formula; symmetry; system; method; remark; result; lab value
monoclinic Co-Pt-Ni compound Co3Pt4Ni2; C2/m, monoclinic; (100)-oriented surface, t_film = 7.8 Å; PBEsol; -; work function Φ 4.83 eV; -
rhombohedral manganese palladium sulfide MnPdS2; R-3m, rhombohedral; (11-20)-oriented surface, t_film = 6.2 Å; r2SCAN; -; γ_surf 0.50 J m⁻²; -
MgZn2CrN4; Pmn21; Ga substituting for Zn, 1 in 8; r2SCAN; -; "net magnetic moment of the simulation cell (spin only) 1 μB; max. atomic spin moment ms 0.660 μB"; -
BiSb5Te8; Immm; -; HSE06; -; "N(E) within ~0.4 eV of EF 0.332 states/eV per atom; Bi3Te4–Sb3Te4 mixing energy (Cmmm endmembers as reference) -3.989 meV/atom"; -
thortveitite-type Y2Si2O7; -; Re at the Si position, 1 in every 6 substituted; HSE06; -; substitutional energy 7.22 eV; -
rhombohedral indium sulfide In2S3; R-3c, rhombohedral; Fe at the In position, 1 in every 16 substituted; PBEsol; doubtful: two programs disagree under PBEsol; "calculated widest gap in the density of states around EF 0.291 eV; calculated energy of the lowest unoccupied state relative to the highest occupied state 0.291 eV"; undoped In2S3 (β, I41/amd): band gap 2.0 eV
tetragonal Sr-Pd-Ag compound Sr2PdAg; P4/mmm, tetragonal; (110)-oriented surface, t_film = 10.6 Å; MVS; -; work function Φ 2.49 eV; -
monoclinic calcium cadmium niobium oxide CaCdNb4O12; C2/m, monoclinic; -; r2SCAN; -; "volumetric mass density 5.075 g/cm^3; mean NN distance 2.021 angstrom; a-axis length 11.05 angstrom; lattice parameter b 9.147 angstrom; unit cell dimension c 5.275 angstrom; conventional-cell β 118.4 degrees"; -
orthorhombic magnesium fluoride MgF2; Pbcn, orthorhombic; (010)-oriented surface, t_film = 8.3 Å; SevenNet-l3i5 (machine-learned potential); -; γ_surf 0.66 J m⁻²; -
Fe5PtPd3Ni; P4mm; (110) surface, 7.5 Å film; HSE06; -; "N(E) within ~0.2 eV of EF 0.316 states/eV per atom; electron spin polarization in an energy window around EF -14.30 %; max. atomic spin moment ms 3.584 μB"; -
orthorhombic KVHFCl2; Pmmm, orthorhombic; -; r2SCAN; -; "N(E) within ~0.4 eV of EF 0.312 states/eV per atom; electron spin polarization in an energy window around EF 100 %; max. atomic spin moment ms 1.820 μB"; -
rhombohedral platinum cobalt oxide PtCoO2; R-3m, rhombohedral; Cu at the Pt position, 1 in every 7 substituted; WC; doubtful: the average over energy may be far from the value at the Fermi level itself, and can even change the other way; N(E) within ~0.4 eV of EF 0.322 states/eV per atom; -
orthorhombic silver cobalt nickel fluoride AgCo2NiF8; Cmmm, orthorhombic; (010)-oriented surface, t_film = 10.2 Å; HSE06; not the ground state; work function Φ 7.00 eV; -
RaPtBr3Cl3; Cm; -; r2SCAN; doubtful; electron effective mass m* 0.52 mₑ; -
monoclinic strontium silver telluride SrAg2Te2; C2/c, monoclinic; -; HISS; -; calculated lowest direct bandgap 2.127 eV; -
tetragonal Au-Cu-Sn compound Au4Cu4Sn; I4/m, tetragonal; (001)-oriented surface, t_film = 6.5 Å; PBEsol; -; "mean NN distance 2.539 angstrom; slab thickness between the outermost nuclei 4.417 angstrom; smallest interatomic separation 2.418 angstrom"; -
cubic Sc-Pt compound ScPt7; Fm-3m, cubic; neutral Pt vacancy (next to 12 Pt), 32-atom cell, Sc-rich growth conditions; HSE06; doubtful: it includes the strain energy of another functional's geometry; ΔEf 1.14 eV; -
trigonal lithium barium indium chloride LiBaInCl6; P312, trigonal; neutral interstitial O atom, 27-atom cell, chemical potentials of the pure elements; WC; doubtful: it includes the strain energy of another functional's geometry; ΔEf 0.63 eV; -
monoclinic Sc4Rh8Zn2InGe; C2/m, monoclinic; -; r2SCAN+SOC; -; N(E) within ~0.4 eV of EF 0.245 states/eV per atom; -
tetragonal Pd7GaAs2Te2; I4/mmm, tetragonal; I at the Te position, 1 in every 4 substituted; r2SCAN; doubtful; substitutional energy 0.38 eV; -
V-Fe-Ga compound VFeGa; -; thin (110)-oriented layer, with a thickness of about 10 Å; HSE12; -; work function Φ 4.50 eV; -
trigonal scandium nickel silicide Sc2Ni6Si; P-3m1, trigonal; -; PET-OMat-S (machine-learned potential); -; lowest ω_opt(Γ) (< 0 if imaginary) 120.8 cm^-1; -
monoclinic Pd-Ag compound Pd4Ag5; C2/m, monoclinic; In at the Pd position (next to 8 Ag and 4 Pd), 1 in every 16 substituted; SG4; doubtful: it includes the strain energy of another functional's geometry; substitutional energy -1.13 eV; -
orthorhombic LiSb3O4Cl2; Amm2, orthorhombic; (110)-oriented surface, t_film = 3.7 Å; PBEsol; -; ionization potential (IP) 5.62 eV; -